DFT results

trigonal Rh₂Pt₇ (P3̄1m, no. 162) | r2SCAN+SOC | D(E) averaged from about 0.2 eV below to about 0.2 eV above EF: 1.629 states/eV per atom
trigonal In₂ZrCl₆ (P3̄m1, no. 164) | r2SCAN+rVV10 | ρ_calc: 3.652 g/cm^3 | average nearest-neighbour interatomic distance: 2.642 angstrom | lattice constant a: 7.011 angstrom | c-axis length: 5.698 angstrom | average distance from the Zr site to its 6 nearest neighbors: 2.467 angstrom
tetragonal ScTaCoZn (P4mm, no. 99) | MACE-MPA-0 (machine-learned potential) | G_VRH: 30.62 GPa | isotropic Young's modulus in the Voigt–Reuss–Hill (VRH) scheme: 83.97 GPa | elastic stiffness coefficient c11: 141.9 GPa | elastic stiffness coefficient c12: 94.69 GPa | elastic stiffness coefficient c13: 101.3 GPa | elastic stiffness coefficient c33: 111.0 GPa
tetragonal ordered Sr₂Zn₀.₅Cd₀.₅Pb₂OS₆ (P4̄, no. 81) | r2SCAN+rVV10 | electron band mass: 0.21 m_0
trigonal Sn₂MoSe₂Te₄ (P3m1, no. 156) | rev-vdW-DF2 | D(E) averaged from about 0.2 eV below to about 0.2 eV above EF: 0.496 states/eV per atom
hexagonal WSe₂ (P6̄m2, no. 187) | DD-RSH-CAM | computed band gap Eg: 1.65 eV; vs measured: WSe2 (P63/mmc): band gap = 1.2 eV (indirect)
2H-TaTe₂ | OFR2 | D(E) averaged from about 0.2 eV below to about 0.2 eV above EF: 0.940 states/eV per atom
monoclinic C₁₈H₁₀I₂O₂S₂ (P2₁/c, no. 14) | r2SCAN+D3(BJ) | first-shell ⟨d⟩ at the I site: 2.088 angstrom